Computed values

* alpha-cristobalite SiO₂ (101) surface carrying 4.9 × 10¹⁴ single silanols/cm², band of the Si-O stretch of OH bonded to Al and Si (one mode per cell) at the reacting site after the step O-SiMe3* + AlMe2(OiPr) → O-AlMe(OiPr)* + SiMe4 (earlier: SiMe3(NMe2) binds at O-H and loses NMe2 as HNMe2), 1.6 nm² cell: r²SCAN+rVV10 (remark: not checked against measurements; the product may have lower forms; less sure, as it couples to atoms that were held) per-cell infrared absorption intensity for light polarized normal to the surface 42 km/mol
* Ga vacancy near the Al₂O₃/As-terminated In₀.₅Ga₀.₅As(001) interface, 8.3 Å into the In0.5Ga0.5As from interface 1, the upper As-terminated (001) face of In0.5Ga0.5As against Al2O3, at a site bonded to 4 As: HSE06 (remark: one site in one model; one charge is only metastable; the defect moves or rebonds away from this site; not converged with the cell's size; this method missed its lab check) (+1/0) charge transition level above the VBM of In₀.₅Ga₀.₅As 0.88 eV, (+1/0) charge transition level below the CBM of In₀.₅Ga₀.₅As -0.36 eV, (+1/0) charge transition level above the VBM of amorphous Al₂O₃ 4.94 eV, trap depth below the conduction band of amorphous Al₂O₃, +1/0 transition 0.50 eV, (+1/-3) charge transition level above the VBM of In₀.₅Ga₀.₅As 0.57 eV, (+1/-3) charge transition level below the CBM of In₀.₅Ga₀.₅As -0.05 eV
* non-polar orthorhombic (Pbcn) Hf0.5Zr0.5O2 with La on 3.12% of the cation sites and H on 1.56% of the anion sites, stress-free, one quasi-random Zr16Hf15LaO63H cell: HSE06 on r²SCAN+rVV10 geometries (remark: not checked against measurements) E − E_Pca2_1 25.5 meV per formula unit
* pre-reaction complex of the gas-phase oxidative addition Ru(CO)₄ + HBr → RuHBr(CO)₄, singlet: ωB97M-V//ωB97X-D3(BJ) (remark: not checked against measurements) H_rel (298 K, separated reactants as zero) -33.9 kJ mol⁻¹
* amorphous In-Ga oxide (In:Ga = 1:2), O atom (neighbours Ga at 1.83 Å (which has 4 O), In at 2.12 Å (5 O), In at 2.26 Å (6 O)), defect-free, quenched sample 5, 1 eV broadening, energy scale calibrated to ZnO's measured peak: r²SCAN with half a core hole (remark: not checked against measurements; a learned potential made the glass) X-ray absorption cross-section σ at O K-edge peak 1 of 2 1.25 Mb, maximum cross-section σ_max of O K-edge absorption peak 2 of 2 1.06 Mb
* zinc-blende GaP in F-43m, As on Ga's site, charge +2, atom: Ga with 4 P at 2.34 to 2.42 Å, 3.9 Å from the defect: r2SCAN (remark: metastable, as the same atoms form a lower defect) ground-state Bader charge of Ga 0.80 e, Ga Bader charge variation ΔQ with respect to the perfect lattice 0.00 e
* an N vacancy with added F near the interface of SiO2 on the polar faces of GaN, 3.9 Å into the GaN from interface 1, the Ga face, (0001), of GaN against SiO2: HSE06 (remark: one site in one model; not checked against measurements) dissociation energy for release of a free F atom, defect charge q = +2 in both initial and final states 6.21 eV, dissociation energy for release of a free F atom, defect charge q = +1 in both initial and final states 3.96 eV, dissociation energy for release of a free F atom, defect charge q = 0 in both initial and final states 4.53 eV, energy released on binding a free F atom when EF lies at the top of the GaN valence band 5.64 eV, F binding energy Eb (free-atom reference, positive if bound, EF at GaN midgap) 5.08 eV, BE w.r.t. free F atom (positive = bound, EF at GaN CB edge) 4.27 eV
* non-crystalline In-Zn oxide of metal composition In:Zn = 1:1, O atom (bonded to 1 In and 3 Zn; to 1 In and 2 Zn without the defect; 3.88 Å from the defect) at interstitial H (charge -1; as a hydroxyl; nearest metals Zn at 2.3 Å, In at 2.5 Å, Zn at 2.5 Å, Zn at 2.7 Å and In at 3.0 Å): r2SCAN (remark: such values missed their lab check; a learned potential made the glass; it may ionize in a larger cell; metals trap two of the electrons, and in HSE06 such forms are almost never as stable as charge +1; includes a lasting rearrangement of the glass) C_Q (e²qQ/h) of ¹⁷O -3.70 MHz, η (EFG) 0.85
* amorphous InGaZnO₄ surface model (OH coverage = 6.9 nm⁻²), band of the umbrella of CH3 bonded to Sn (2 modes per cell) at the reacting site after the step O-SnMe3* + H2O → O-SnMe2(OH)* + CH4 (earlier: SnMe4 binds at O-H and loses Me as CH4), 1.2 nm² cell: r²SCAN+rVV10 (remark: such values missed their lab check in r2SCAN+rVV10; one small patch, and a learned potential made the glass; the product may have lower forms) harmonic wave number of the lowest-energy mode in the band 1197 cm-1, harmonic vibrational frequency of the band's highest mode 1202 cm-1
* alpha-alumina in R3̄c, no. 167, Si dopant on an Al site (Si_Al), charge -1: r²SCAN + T-matrix (remark: not checked against measurements; the defect's scattering is probably a little low; a charged defect's resonance can depend on the cell's size) frequency of the lowest phonon-scattering resonance, sharp or broad, determined from scattering phase shifts 5.1 THz
* reaction Ni(CH2CHCH2)2* → Ni(CH2CHCH2)* + CH2CHCH2* on Ni-terminated δ-Ni2Si(100) (axes b < a < c) precovered with 7.6 H per nm², 1.05 nm² cell: optB88-vdW//rev-vdW-DF2 (remark: the same calculation in rev-vdW-DF2 missed its lab check on clean surfaces' barriers) Ea from the adsorbed reactant 0.05 eV, energy of the activated complex relative to the reactant in the gas phase -2.39 eV
* loss of one O atom from adsorbed CH₃CH(CH₃)O to the N/Ti-terminated TiN(100) surface, leaving CH₃CHCH₃* and O*: rev-vdW-DF2 (remark: not checked against measurements) reaction energy E_rxn, non-interacting separate adsorbates 0.35 eV